[PBE0@PBE] GaAlN2 [P3m1], (11-20) surface, 4.8 Å film: EA = 3.22 eV
[GGA-PBE] In, film with its surfaces parallel to the (0001) planes, ~14 Å thick, outermost In replaced by Al: mean nearest-neighbor separation = 3.149 Å, distance between the outermost atomic planes = 10.32 Å, first-neighbor distance from a substitutional site to the film's host atoms = 3.098 Å